With r2SCAN+rVV10, we obtain for TiK2GeSe4 [Fddd] a total magnetic moment per atom of 0.00 μB/atom.
With DFT (r2SCAN), we obtain for Pd6SnTe2 [I4mm] a total magnetic moment per atom of 0.00 μB/atom.
Calculations on NbIrAg2S4 [R3m] with DFT (r2SCAN) yield a total magnetic moment per atom of 0.00 μB/atom.
With DFT (r2SCAN), we obtain for PdK2H2 [I4/mmm] a total magnetic moment per atom of 0.00 μB/atom.
Calculations on BiTeI [P3m1] with rev-vdW-DF2 yield a total magnetic moment per atom of 0.00 μB/atom.
Calculations on ErAgTe2 [P-42_1m] with r2SCAN+rVV10 (remark: 4f moments left out) yield a total magnetic moment per atom of 0.00 μB/atom.
With r2SCAN+rVV10, we obtain for LuRbI3 [P6_3/mmc] a total magnetic moment per atom of 0.00 μB/atom.
Calculations on Ta3O7F [Amm2] with r2SCAN+rVV10 yield a total magnetic moment per atom of 0.00 μB/atom.